Calculated properties

formula  symmetry  case  theory  remark  result
B2S2O9  C2  -  r²SCAN+D3(BJ)  -  ΔH_f -1.78 eV atom⁻¹
LuZrTi2P2  I4mm  -  DFT-HSE06  -  calculated band-gap energy 0.00 eV
CaMgAu2  P4/mmm  [100]–[001] shear strain: +2.4%  vdW-DF  without LO-TO splitting  highest Γ-point phonon frequency 228 cm-1
Nb2Pb  I4/mmm  -  DFT-PBEsol  -  atomic volume 19.4 Å³ per atom
Te4Sb3AsBr4  Cm  -  SCAN+rVV10  -  calculated band-gap energy 0.81 eV
Sr2Cu  Fm-3m  -  DFT-PBEsol  -  ΔH_f 0.12 eV atom⁻¹
HfZrSn2S8  C2/m  -  MACE-MPA-0 (machine-learned potential)  -  bulk modulus 41 GPa
Pt2Cu3  R-3m  -1.2% biaxial strain in the (0001) plane  DFT-HSE06  -  density of states within about 0.2 eV of the Fermi energy 0.268 states/eV per atom; energy difference ΔE with respect to the unstrained lattice 5.375 meV/atom; mean in-plane stress σ_∥ (positive = tensile) -5.538 GPa